DFT results

the reaction AlH(iPr-amd)* → Al(iPr-amd)* + H* on Co(0001), iPr-amd: N,N'-diisopropylacetamidinate | harmonic transition-state theory on r2SCAN+rVV10//rev-vdW-DF2 (remark: the same calculation in rev-vdW-DF2 missed its lab check on barriers) | log10 of the forward rate constant in s⁻¹ at 200 °C: 10.9 | log10 of the forward rate constant in s⁻¹ at 300 °C: 11.3 | log10 of the forward rate constant in s⁻¹ at 400 °C: 11.5 | log10 of the reverse rate coefficient in s⁻¹ per surface site at 300 °C, for unit coverages of the reacting species: -2.7